In6PAs2Sb3 in Cm, +1% biaxial strain in the (100) plane by PW91 -> density of states within about 0.4 eV of the Fermi level 0.442 states/eV per atom
MgNiF4 in Cmmm, No. 65 by DFT (PBE) -> lattice constant a 6.619 Å, lattice constant b 6.675 Å, lattice constant c 3.101 Å, density 3.854 g/cm³, mean distance to the nearest neighbour 2.019 Å
NiCuAl2 in P4/mmm, No. 123, -3% biaxial strain in the (110) plane by PBE+D2 -> density of states within about 0.2 eV of the Fermi level 0.234 states/eV per atom, mean Fermi velocity 9.063 10⁵ m/s
EuCo12C6 in R-3m by PBE+U -> lattice constant a 9.332 Å, lattice constant c 7.321 Å